Computed values

BaSr2Zn4 (Immm), (100) surface, 8.8 Å film by hybrid DFT (HSE06) => N(E) within ~0.2 eV of E_F 0.720 states/eV per atom
YCuBC (P4/nmm, no. 129) by OFR2 => N(E) within ~0.2 eV of E_F 0.267 states/eV per atom
Ag2Al (C2/m), (100) surface, 19.8 Å film by DFT (r2SCAN) => N(E) within ~0.2 eV of E_F 0.265 states/eV per atom
BaMg2AuZn (I4mm), (100) surface, 6.7 Å film by hybrid DFT (HSE06) (remark: doubtful) => N(E) within ~0.2 eV of E_F 0.623 states/eV per atom